DFT results

Calculations on W2Nb (Cmcm) (+2.4% biaxial strain in the (100) plane, other dimensions held) with MS2 yield a computed band gap of 0.0 eV.
Calculations on CoPd8 (I4/mmm) with HSE06 yield a computed band gap of 0.0 eV.
With PBEsol, we obtain for theta-MnN (+0.8% biaxial strain in the (001) plane) a computed band gap of 0.0 eV.
Calculations on BeC2 (P42/mnm) with B1WC yield a computed band gap of 2.7 eV.
Calculations on Y2Sc2As3S (Cmmm) with r2SCAN yield a computed band gap of 0.0 eV.
With TM, we obtain for NiAs-type ScTe (+3% uniaxial strain along [11-20], other dimensions held) a computed band gap of 0.0 eV.
Calculations on Sc4As3S (Cmmm) (+2% biaxial strain in the (001) plane) with HSE06 yield a computed band gap of 0.0 eV.
Calculations on LiIrSe2 (R-3m) with WC yield a computed band gap of 0.7 eV.
With sX-LDA, we obtain for In3Sc2Au2Zn (P-4m2) a computed band gap of 0.0 eV.
With HSE06, we obtain for B3 BeTe (+0.5% uniaxial strain along [001]) a computed band gap of 2.7 eV. In the lab, unstrained BeTe (F-43m) shows a band gap of 2.8 eV.
Calculations on MgPd2Sb (Immm) with optB86b-vdW yield a computed band gap of 0.0 eV.
Calculations on AgCu2Al (P4/mmm) with PBEsol+SOC yield a computed band gap of 0.0 eV.
With N12, we obtain for Si3C2Ge (I-4m2) (-3% biaxial strain in the (100) plane) a computed band gap of 0.0 eV.
With GW (G₀W₀@HSE06), we obtain for ZnGa2ZrN4 (I-4) a computed band gap of 3.9 eV.
Calculations on Li2Cu3Ni3 (Fmmm) with HSE06 yield a computed band gap of 0.0 eV.
With HSE06, we obtain for TaAlPt3 (Cmcm) (on the lattice of TaAlRu3) a computed band gap of 0.0 eV.
With PBEsol, we obtain for AlBNP (Pmc21) (-1.5% biaxial strain in the (100) plane) a computed band gap of 0.6 eV.
With LDA, we obtain for InAg3 (Pmmm) a computed band gap of 0.0 eV.
Calculations on IrCoSi2 (P21) with HSE12 yield a computed band gap of 0.0 eV.
Calculations on SnSi7 (Cm) with optB86b-vdW yield a computed band gap of 0.3 eV.
Calculations on Pb2Zn3S2Te3 (R3m) with HSE06 yield a computed band gap of 1.0 eV.
With HSE03, we obtain for Si4GeC3 (P-43m) a computed band gap of 0.0 eV.
Calculations on Al4Se3STe2 (C2) with HISS yield a computed band gap of 2.2 eV.
With WC, we obtain for InGa3P3As (Amm2) a computed band gap of 0.7 eV.